monoclinic InSiS3 (C2/m); r2SCAN+D3(BJ); conduction-band effective mass 0.45 m₀
tetragonal Ca2ScPt4Al3 (P-4m2), neutral Sc_Al (8-fold site), 30-atom supercell, referenced to the pure elements; r2SCAN-L (remark: doubtful: it includes the strain energy of another functional's geometry); formation energy E_f 0.43 eV